Computed values

1. HfTiFe$_2$H$_2$ (Amm2, no. 38): DFT (PBE) magnetic moment per atom 0.07 μ_B/atom